{"formula": "Fe15Rh", "sg": "Pm-3m", "xc": "r2SCAN+SOC", "spin magnetisation [T]": 2.49}
{"formula": "In5Ga2Sn", "sg": "P-1", "xc": "r²SCAN", "elastic constant (C24) [GPa]": 1.7, "elastic constant (C25) [GPa]": 7.1, "elastic constant (C26) [GPa]": -1.2, "elastic constant (C34) [GPa]": 1.0, "elastic constant (C35) [GPa]": -0.9, "elastic constant (C36) [GPa]": 4.1}
{"formula": "RbFeS2", "sg": "C2/c", "xc": "r2SCAN+rVV10", "mean Bader basin volume (Rb) [Å³]": 27.8, "mean Bader basin volume (Fe) [Å³]": 11.5, "mean Bader basin volume (S) [Å³]": 32.5}
{"formula": "Na2CaGe6O14", "sg": "C2", "xc": "HSE06", "calculated band gap [eV]": 4.77}
{"formula": "V3S2", "sg": "I4/mmm", "xc": "r2SCAN+rVV10", "wavelength (dip in reflectance) [nm]": 400, "reflectance (dip in reflectance) [%]": 43}
{"formula": "VNiCuZn", "sg": "P4mm", "xc": "r²SCAN", "width of hyperbolic range [eV]": 0.00, "mean interband ε2 from 800 to 2500 nm": 44}
{"formula": "Ca5PdGa2", "sg": "I4/mcm", "xc": "r²SCAN", "electrons per atom (filled shells, Pd 4d)": 9.7, "band centre from the Fermi level (filled shells, Pd 4d) [eV]": -2.47, "electrons per atom (filled shells, Ga 4s)": 1.5, "band centre from the Fermi level (filled shells, Ga 4s) [eV]": -5.84, "electrons per atom (filled shells, Ga 4p)": 3.2, "band centre from the Fermi level (filled shells, Ga 4p) [eV]": -1.33}
{"formula": "Li5CoH8", "sg": "Cmmm", "xc": "r²SCAN", "volume [Å³ per atom]": 8.3}
{"formula": "K2CeMgTe4", "sg": "P2/m", "xc": "HSE06", "calculated least direct gap [eV]": 1.49, "calculated band gap with spin-orbit coupling [eV]": 1.06, "calculated least direct gap with spin-orbit coupling [eV]": 1.32}
{"formula": "(NH4)2TiF6", "sg": "P-3m1", "xc": "r2SCAN+rVV10", "electrons per atom (filled shells, F 2p)": 5.6, "band centre from the valence band top (filled shells, F 2p) [eV]": -1.13}
{"formula": "LaMgZn4", "sg": "P6/mmm", "xc": "r²SCAN", "interband ε2 (3 eV)": 11, "interband ε2 (5 eV)": 7.0}
{"formula": "Hf4BN2", "sg": "Cmcm", "xc": "r²SCAN", "resistivity times mean free path along worst axis [×10⁻¹⁶ Ω m²]": 34.4}
{"formula": "K2TaH7", "sg": "C2/c", "xc": "r²SCAN", "quadrupole coupling size (Ta) [MHz]": 2579, "highest NQR line (Ta) [MHz]": 549}
{"formula": "Bi3Te2Cl10", "sg": "P-1", "xc": "r2SCAN+rVV10", "electron mass within layers [m_e]": 20, "electron density of states mass [m_e]": 8.3, "effective density of conduction states at 300 K [per cm³]": 6e+20, "distance to the next conduction band [eV]": 0.90, "hole mass [m_e]": 7.4, "hole mass within layers [m_e]": 5.9}
{"formula": "Y4NiIn", "sg": "F-43m", "xc": "r²SCAN", "permittivity at 633 nm (ε1)": 4.1, "permittivity at 633 nm (ε2)": 20}
{"formula": "Zn3Al24O40", "sg": "Cm", "xc": "r²SCAN", "mean Bader charge (Zn) [e]": 1.35, "mean Bader charge (Al) [e]": 2.58, "mean Bader charge (O) [e]": -1.65}
{"formula": "V3Cr3B8", "sg": "Pmm2", "xc": "r²SCAN", "largest spin moment within a sphere [μB]": 1.22}
{"formula": "SrMg2Au2", "sg": "P4/mmm", "xc": "r²SCAN", "states at the Fermi level per eV per atom of its element (Sr 4d)": 0.84, "states at the Fermi level per eV per atom of its element (Au 5d)": 0.053}
{"formula": "Ca3Ir2C", "sg": "C2/c", "xc": "r²SCAN", "field gradient Vzz (C) [×10²¹ V/m²]": -4.49, "field gradient's asymmetry (C)": 0.12}
{"formula": "SrCu2GeS4", "sg": "Pmn21", "observed": "SrCu2GeS4 (trigonal): density 4 g/cm³ (experimental density)", "xc": "r²SCAN", "remark": "elastically unstable", "density [g/cm³]": 4.06}
{"formula": "Sr3Ga2Al4", "sg": "C2/m", "xc": "r²SCAN", "colour CIELAB (L*)": 81, "colour CIELAB (a*)": -2, "colour CIELAB (b*)": 0.00, "colour CIELAB (C*)": 2}
{"formula": "Bi4Ru2O11", "sg": "P-1", "xc": "HSE06", "calculated least direct gap [eV]": 1.37}
{"formula": "OsBr2Cl8", "sg": "C2/m", "xc": "r2SCAN+rVV10", "sizes of spin moments (with spin-orbit coupling, Os) [μB]": 1.35}
{"formula": "Ti8GaSb2", "sg": "C2/m", "xc": "r²SCAN", "volume [Å³ per atom]": 17.9}